Calculated properties

With PBEsol, we obtain for the (11-20) surface of Ga2AlBAs4 [P3m1] (3.8 Å film) an IP of 5.32 eV.

Calculations on MnP-type PdGe [No. 62] with revPBE (remark: doubtful: it includes the strain energy of another functional's geometry) yield a heat of formation of -0.39 eV per atom.

Calculations on a (010)-oriented ZrWGe$_{2}$Si$_{2}$ surface [No. 38] (4.8 Å slab) with PBE yield a N(E) within ~0.2 eV of E$_{F}$ of 0.681 states/eV per atom.

Calculations on Ba2ZrPbO6 [I4/m] with r2SCAN yield a theoretical widest DOS gap near the Fermi level E$_{F}$ of 2.643 eV and a theoretical E$_{gap}$ (HOMO-LUMO) of 2.643 eV.

Calculations on the point defect Cd$_\text{Al}$ in NiAl$_{2}$ [No. 164] (5.56% Cd doping) with PBEsol yield a N(E) within ~0.4 eV of E$_{F}$ of 0.438 states/eV per atom.

With PBEsol, we obtain for a sheet of Bi2Sb2SeSTe4 an enthalpy of mixing from the two-dimensional end members BiSbSeTe$_{2}$ and BiSbSTe$_{2}$ of the same structure type of 1.003 meV/atom.

With PBEsol, we obtain for La$_{2}$YAlO$_{6}$ [No. 4] a mean atomic volume of 14.6 Å3/atom.

Calculations on the neutral point defect In$_\text{As}$ (next to 1 Al and 3 In) in In$_{3}$AlP$_{2}$As$_{2}$ [No. 160] (32 atoms per supercell, pure elements as reference) with LDA (remark: doubtful: it includes the strain energy of another functional's geometry) yield an energy of formation of 1.88 eV.

With PET-OMAD-S (machine-learned potential), we obtain for Ba4I5Cl3 [Pm] (remark: doubtful: the cell and its end members may not have kept one structure) an excess enthalpy over a mechanical mixture of Pnma BaCl$_{2}$ and Pnma BaI$_{2}$ of 2.942 meV/atom.

With HSE06@PBE, we obtain for InAlO$_{3}$ [No. 9] a theoretical min. direct gap of 3.960 eV.

Calculations on Ti$_{3}$HfCN$_{3}$ [No. 123] with LDA yield a N(E) within ~0.4 eV of E$_{F}$ of 0.389 states/eV per atom.

With WC, we obtain for the point defect Sn$_\text{In}$ (site 2 of 2) in In$_{2}$GaAlN$_{4}$ [No. 82] (sublattice concentration 1/8) a theoretical widest DOS gap near the Fermi level E$_{F}$ of 0.992 eV and a theoretical E$_{gap}$ (HOMO-LUMO) of 0.000 eV.

With PBE, we obtain for a (110)-oriented Nb$_{2}$WMo$_{2}$ surface [No. 12] (4.2 Å slab) a N(E) within ~0.2 eV of E$_{F}$ of 1.160 states/eV per atom.

With LDA, we obtain for a two-dimensional crystal of Sb$_{2}$Se$_{2}$Te [No. 160] (1 ML) a theoretical min. direct gap of 0.948 eV.

Calculations on the (11-20) surface of theta-TaN [P-6m2] (4.4 Å film) with r2SCAN yield a WF of 4.31 eV. Experiment gives TaN (phase not stated) a work function of 4.3 eV (film, approximate, gate metal).

With r2SCAN, we obtain for Na$_{4}$MgZnSi$_{2}$O$_{8}$ [No. 1] a mean atomic volume of 12.5 Å3/atom.